Computed values

[r2SCAN+rVV10] K₂BaHgBi₂ (No. 26): mean Bader effective charge QB of K = 0.72 e, mean Bader effective charge QB of Ba = 1.27 e, mean Bader effective charge QB of Hg = -0.38 e, mean Bader effective charge QB of Bi = -1.17 e
[r2SCAN+rVV10] BiGaTe (No. 6): density-of-states mass md* for holes = 1.0 m_e, effective density of states in the valence band at room temperature = 2.6e+19 per cm³, splitting of the top two valence bands = 0.19 eV
[DFT (r2SCAN)] BaCuIn₆ (No. 123): real part ε1 of the complex permittivity for 633 nm light = -5.4, imaginary part of the dielectric function at 633 nm = 26
[r2SCAN+rVV10] Y₈Si₃Te₄S (No. 166): Fermi-level density of states = 0.28 per eV per atom
[DFT (r2SCAN)] BaY₄Zn₅ (No. 123): average atomic basin volume of barium from Bader analysis = 28.9 Å^3, average atomic basin volume of yttrium from Bader analysis = 17.8 Å^3, average atomic basin volume of zinc from Bader analysis = 28.7 Å^3
[r2SCAN+rVV10] KLi2AgI4 (I-42m): modulus of the iodine nuclear quadrupole coupling e²Qq/h = 204 MHz, frequency of the uppermost I NQR line = 60.6 MHz
[r2SCAN + SOC] Fr₂NaScI₆ (No. 225): valence-band spin splitting = 0.00 meV, valence-band spin-splitting constant = 0.00 eV Å, CB spin splitting = 0.00 meV, conduction band spin splitting parameter αc = 0.00 eV Å
[r2SCAN + SOC] BaBiAsO₆ (No. 149): bandgap (r2SCAN, SOC included) = 2.24 eV